Computed values

At the MACE-MPA-0 (machine-learned potential) level, Ni5PdGe3 (space group Amm2) (remark: doubtful: it relaxed to a cell whose proportions differ from the given one's by over 8%) shows a shear modulus (Hill average) of 41.59 GPa, a Young's modulus (Hill average) of 114.2 GPa, a Poisson's ratio (Hill average) of 0.373, a longitudinal speed of sound in a polycrystal of 4.818 km/s, a transverse speed of sound in a polycrystal of 2.164 km/s and an elastic Debye temperature of 310.4 K.
According to DFT (r2SCAN), CuSbAs2 (space group I-42d) (biaxial ε∥ = +1.5%, (001) plane) has a lattice constant a of 5.857 Å, a lattice constant c of 11.44 Å, a density of 5.672 g/cm³, a mean distance to the nearest neighbour of 2.453 Å, a shortest distance from Sb to its first shell of neighbours of 2.668 Å and a longest distance from Sb to its first shell of neighbours of 2.668 Å.
According to DFT (PBEsol), HfZr2C2 (space group P3m1) has a formation energy of -0.79 eV per atom.
According to DFT (r2SCAN), ordered Mg0.5Zn0.5Rh2Ga (space group P4/mmm) (P4/mmm configuration, 67% heteroatomic pairs) has a lattice constant a of 4.256 Å, a lattice constant c of 6.025 Å, a density of 9.752 g/cm³ and a mean distance to the nearest neighbour of 2.598 Å.